First-principles data

crystal, system, method, remark, "energy change from the stoichiometric interface (relative to O2 and N2 at 0 K, uncorrected) [eV per O replaced]"
a shorted capacitor of polar (Pca21) HfO2 (001) between Ti-ended TiN(111) electrodes, "8 cation planes thick, rock-salt TiN strained to fit the film, abrupt single-domain model, polarization counted from cubic fluorite, with 1/2 O removed and 1/2 N added for each outermost cation at its top interface, polarized toward the top interface", PBEsol on r²SCAN+rVV10 geometries, not checked against measurements; includes any change in the interface's reconstruction, 1.63